Simulation summary

Task: estimate the HSE06 result for N on O's site in wurtzite ZnO (space group P63mc) (charge +2, spin 1/2, about Cs symmetry, nucleus: Zn with 2 O at 1.91 Å, 1 N at 1.93 Å and 2 Zn at 2.75 Å, 1.93 Å from the atom with the most spin) (remark: this charge is never the stable one; the isotropic part lacks core polarization).
Answer: zinc-67 hyperfine interaction along the principal axis of weakest coupling -18.5 MHz, intermediate-magnitude principal value of the ⁶⁷Zn hyperfine tensor -19.1 MHz and ⁶⁷Zn HFC tensor eigenvalue of greatest magnitude -21.6 MHz

Task: estimate the HSE06 result for a N_i center in InGaZnO4 (space group P2/m, no. 10) (Ga and Zn ordered in rows, charge +2, spin 1/2, about Cs symmetry, nucleus: Zn with 3 O at 1.94 to 1.96 Å, 2.99 Å from the atom with the most spin, mean of 2 alike) (remark: the isotropic part lacks core polarization).
Answer: zinc-67 hyperfine interaction along the principal axis of weakest coupling 5.08 MHz, intermediate-magnitude principal value of the ⁶⁷Zn hyperfine tensor 5.20 MHz and ⁶⁷Zn HFC tensor eigenvalue of greatest magnitude 6.65 MHz